First-principles data

orthorhombic CrMn2B6 (space group Immm, No. 71) by r²SCAN -> wavelength at the reflectance minimum 460 nm, reflectivity at the dip 47 %